optB86b-vdW gives monoclinic TiNb2SiGe5 (C2, No. 5) (remark: doubtful: it includes the strain energy of another functional's geometry) a ΔE_mix vs. C222 TiNb2Ge6 and C222 TiNb2Si6 of 12.25 meV/atom.
HSE gives a neutral Nb vacancy in NbIrCo4 (F-43m) (24-atom cell, from the pure elements) (remark: doubtful: it includes the strain energy of another functional's geometry) a defect formation energy of 1.88 eV.
GGA-PBEsol gives hexagonal Ti2Ta (P6/mmm, No. 191) an electronic density of states near the Fermi level (within about 0.2 eV) of 1.310 states/eV per atom, a mean Fermi speed of 2.844 10⁵ m/s, a modulus of rigidity (Hill average) of 41.24 GPa, a Young's modulus E in the Hill approximation of 113.3 GPa, a C11 of 203.4 GPa and a C12 of 140.3 GPa.
mBEEF predicts that As_Si in monoclinic Mg2YSi2 (P2/m, No. 10) (1-in-12 replacement) has an electronic density of states near the Fermi level (within about 0.4 eV) of 0.305 states/eV per atom.
HSE12 gives CaPdAg (Imma) an average volume per atom of 20.7 Å^3/atom.
DFT-LDA predicts that the (010) surface of orthorhombic Ba2IrPdIn4 (Amm2, No. 38) (film 6.8 angstroms in thickness) has an E_vac − EF of 2.85 eV.
r²SCAN predicts that tetragonal AgAu2InSb2 (P-4m2, No. 115) has a lattice parameter a of 4.663 angstrom and a unit-cell parameter c of 6.578 angstrom.
HSE gives Au_Ag in cubic Ni4AgIn (F-43m, No. 216) (1-in-4 replacement) (remark: not the ground state; doubtful) a substitutional energy of -0.21 eV.